Calculated properties

We ran WC on orthorhombic tridymite (silicon dioxide) (space group C222_1) (remark: doubtful) and found that its harmonic mean of the directional hole effective masses is 2.540 m_e.